At the r2SCAN level, As₂MnY in P2₁/m, #11 shows a net moment of 0.00 μB per atom.

According to r2SCAN+rVV10, Br₆InNa₃ in P3̄1c, #163 has a net moment of 0.00 μB per atom.